First-principles data

formula & case & theory & nearest-neighbor distance from adsorbate Mo to surface Mo [Å] & shortest interfacial Br–Mo bond, adsorbate Br to surface Mo [Å] & shortest interfacial O–Mo bond, adsorbate O to surface Mo [Å] & maximum Mo-Br bond length within the adsorbate [Å] & Mo-O bond length of the adsorbed species [Å] \\
\hline
MoOBr2 adsorbed on Mo(110) already carrying 8.0 O adatoms per square nanometre & supercell area of 1.12 nm² & rev-vdW-DF2 & 2.55 & 2.72 & 2.02 & 2.78 & 1.82 \\